Within r2SCAN0, Ba4PI2Br3 in Cm (remark: doubtful: it includes the strain energy of another functional's geometry) is found to have an energy relative to the composition-weighted average of Ba4PI5 and Ba4PBr5 in their C2/m forms of 11.43 meV atom⁻¹.